DFT results

With r2SCAN, we obtain for K2Na2SeTe (P4mm) a bulk modulus K of 20 GPa. With optB88-vdW, we obtain for the neutral V_Ta defect in Ge3Ta2Zr3 (P63/mcm) (relative to the pure elements, supercell of 32 atoms) (remark: doubtful: it includes the strain energy of another functional's geometry) a ΔEf of 1.4 eV. Calculations on the neutral V_Bi defect in Bi2PdSn6 (P31m) (relative to the pure elements, supercell of 27 atoms) with HSE06 (remark: doubtful: it includes the strain energy of another functional's geometry) yield a ΔEf of 0.2 eV. Calculations on a thin (111)-oriented layer of GaTi3 (≈9 Å thick, Ga → Al substitution at the outermost Ga sites) with vdW-DF-cx yield a workfunction of 4.2 eV. Calculations on the Bi_Sb defect in double perovskite Ba2O6SbY (1 of 4 replaced) with r2SCAN yield a calculated maximum bandgap in the neighbourhood of the Fermi energy of 2.872 eV and a calculated energy of the lowest unoccupied state relative to the highest occupied state of 2.872 eV. With PBEsol, we obtain for a neutral Fe vacancy in Fe3Ir (R-3m) (32-atom cell, Fe-rich) a ΔEf of 2.0 eV. Calculations on Ag3AuBa8 (R-3m) with PBEsol yield a DOS within ~0.4 eV of EF of 1.034 states/eV per atom. With HSE06, we obtain for Bi substituting for Sn in antiperovskite Yb3SnO (Pm-3m) (1 in 8) (remark: doubtful) a DOS within ~0.4 eV of EF of 0.069 states/eV per atom. With HSE06, we obtain for Mo2Ni3Pt6W (Cmmm) a DOS within ~0.4 eV of EF of 0.771 states/eV per atom. Calculations on AsTi2 (Pnma) with PBEsol yield a calculated electronic band gap of 0.0 eV. Calculations on the P_Se defect (3-fold site) in Chevrel-phase Mo6Se8Sr (1 of 16 replaced) with optPBE-vdW yield a DOS within ~0.4 eV of EF of 0.420 states/eV per atom. With HSE06, we obtain for the (001) surface of CaTiF6 (Fm-3m) (16.5 Å film) a calculated smallest direct gap of 6.958 eV. Calculations on Ag2Ba4O (P21/m) with HISS yield a DOS within ~0.4 eV of EF of 0.578 states/eV per atom. Calculations on the Al_Si defect in CaSi2Zn2 (I4/mmm) (1 of 10 replaced) with HSE06 yield a substitution energy of 0.0 eV. With PBEsol, we obtain for SSe2Te2Zn5 (I-4m2) a frequency of the lowest Γ-point optical mode (negative values denote imaginary frequencies) of 44.22 cm⁻¹. Calculations on Zn substituting for Li in Na2Li2RuO4 (C2/m) (1 in 6) with PBEsol (remark: not the ground state) yield a total spin magnetic moment of the cell of 5 Bohr magnetons and a maximum local spin moment of 1.011 Bohr magnetons. With r2SCAN, we obtain for the neutral V_Si defect (site 3 of 3) in ordered TiSi0.75Ge0.25 (P2/m) (relative to the pure elements, supercell of 32 atoms) a ΔEf of 2.1 eV. With HSE06, we obtain for the (0001) surface of CoNi3Cu2 (P-3m1) (12.2 Å film) a net magnetization of 0.7 μ_B/atom. Calculations on a thin (110)-oriented layer of CdLu (≈13 Å thick, Cd → Hg substitution at the outermost Cd sites) with r2SCAN yield a DOS within ~0.2 eV of EF of 0.622 states/eV per atom. Calculations on a GeSiSrZn2(100) slab (I4mm) (thickness t = 4.3 Å) with r2SCAN yield a DOS within ~0.2 eV of EF of 0.314 states/eV per atom. Calculations on the Cd_Nb defect in Nb3Te4 (P63/m) (1 of 18 replaced) with r2SCAN yield a substitution energy of 1.5 eV. Calculations on CrPd2Au (P4/mmm) with PBEsol yield a S-wave velocity of the polycrystalline material of 2.438 km/s and a θD^el of 330.7 K. Calculations on Li substituting for Hf in rock-salt HfN (Fm-3m) (6.25% Li) with HSE06 yield a DOS within ~0.4 eV of EF of 0.241 states/eV per atom. Calculations on the (11-20) surface of Hf2Ta2C3 (R3m) (6.4 Å film) with PBEsol yield a DOS within ~0.2 eV of EF of 0.585 states/eV per atom. Calculations on Br substituting for I in a sheet of AcPtI (5.56% Br) with HSE12 yield an E_vac − E_CBM of 3.9 eV. Calculations on Cu2TeY2 (P-6m2) with PBEsol yield a cell volume per atom of 22 Å³/atom. Calculations on TiPd2Au4 (C2/m) with EAM (force field) (remark: without LO-TO splitting) yield a top zone-centre optical mode of 209 cm⁻¹. Calculations on the (110) surface of MgPtPdAl (F-43m) (4.4 Å film) with HISS (remark: doubtful: it includes the strain energy of another functional's geometry) yield a surface formation energy of 1.2 J m⁻². Calculations on nadorite (ClO2PbSb) with PBE0 yield a G_VRH of 25.68 GPa, a Young's modulus E in the Hill approximation of 66.29 GPa, a Poisson's ratio (Hill) of 0.291, an aggregate compressional wave velocity VP of 3.546 km/s, a S-wave velocity of the polycrystalline material of 1.926 km/s and a θD^el of 239.7 K. Calculations on the neutral V_Si defect in Ge3Ir4SiY2 (P-4m2) (relative to the pure elements, supercell of 40 atoms) with PBEsol yield a ΔEf of 2.5 eV. Calculations on CoMg2RhSi (Pmc21) with LDA (remark: doubtful: it includes the strain energy of another functional's geometry) yield a mixing enthalpy with respect to P4/mbm Mg2Co2Si and P4/mbm Mg2Rh2Si of 0.585 meV atom⁻¹. Calculations on BrCl2IPdRb2 (Amm2) with r2SCAN yield an E_f of -1.5 eV/atom.